Simulation summary

Calculations on In$_6$NP$_4$As (R3, no. 146) with GGA-PBEsol yield a volume of 24 Å³ per atom.
With r²SCAN, we obtain for a (001) thin film of NiAu$_2$ (≈13-Å-thick layer) (remark: doubtful) a work function of 4.9 eV.